{"formula": "Bi2MgHfO6", "sg": "P2_1/c, #14", "xc": "r²SCAN shifted to the HSE06 gap", "absorption threshold for vertical transitions at α = 1 μm⁻¹ [eV]": 4.16, "computed absorption onset relative to the band gap [eV]": 0.07, "absorption threshold for vertical transitions at α = 10 μm⁻¹ [eV]": 4.43, "linear absorption coefficient (direct transitions, 589 nm) [per μm]": 0.00, "ideal solar cell efficiency for a 0.5 μm thick absorber with direct absorption only [%]": 0.0}
{"formula": "PdNb4S8", "sg": "P6_3/mmc, #194", "xc": "r2SCAN meta-GGA", "imaginary part of the interband dielectric function at 0.5 eV": 36, "imaginary part of the interband dielectric function at 0.75 eV": 20, "imaginary part of the interband dielectric function at 1 eV": 16, "imaginary part of the interband dielectric function at 1.25 eV": 6.7, "imaginary part of the interband dielectric function at 1.5 eV": 3.5, "imaginary part of the interband dielectric function at 2 eV": 4.4}
{"formula": "Ba2Pd5Pt5", "sg": "Pmmm", "xc": "r2SCAN meta-GGA", "ħω_p [eV]": 4.18, "Fermi-surface rms average of v_F [×10⁵ m/s]": 4.42, "λ × ρ_0 [×10⁻¹⁶ Ω m²]": 13.1, "minimum plasma frequency [eV]": 3.53, "largest principal plasma frequency [eV]": 4.67, "figure of merit ρλ along the optimal transport axis [×10⁻¹⁶ Ω m²]": 9.40}
{"formula": "Ag2IrO4", "sg": "C2/m, #12", "xc": "r2SCAN meta-GGA", "volume dependence of the magnetic moment, ∂ln m/∂ln V": 1.42, "bulk modulus [GPa]": 105}
{"formula": "MgGaCrS4", "sg": "Imma, #74", "xc": "r2SCAN meta-GGA", "main component V_zz of the EFG tensor at Mg [×10²¹ V/m²]": -0.064, "(V_xx − V_yy)/V_zz at the Mg site": 0.15, "Mg quadrupolar coupling constant C_Q (absolute value) [MHz]": 0.307, "highest NQR transition frequency for Mg [MHz]": 0.092, "main component V_zz of the EFG tensor at Ga [×10²¹ V/m²]": -1.01, "(V_xx − V_yy)/V_zz at the Ga site": 0.95}
{"formula": "Sc5As4P", "sg": "I4/m, #87", "xc": "r2SCAN meta-GGA", "elastic constant C11 [GPa]": 196, "elastic constant C12 [GPa]": 49.4, "elastic constant C13 [GPa]": 36.5, "elastic constant C33 [GPa]": 208, "elastic constant C44 [GPa]": 50.0, "elastic constant C66 [GPa]": 63.0}
{"formula": "MgRhCuAu", "sg": "F-43m, #216", "xc": "r2SCAN meta-GGA", "ε_1 at 633 nm": -6.6, "imaginary dielectric function ε_2(633 nm)": 17}
{"formula": "VCoIr", "sg": "P6_3/mmc, #194", "xc": "r2SCAN meta-GGA", "unscreened intraband plasma energy [eV]": 3.02, "smallest principal value of unscreened ħω_p [eV]": 2.44, "lowest-energy plasmon [eV]": 13.65, "solar absorptance of an opaque sample [%]": 37, "luminous transmittance of a 10 nm thick film [%]": 8, "width of the hyperbolic region [eV]": 0.00}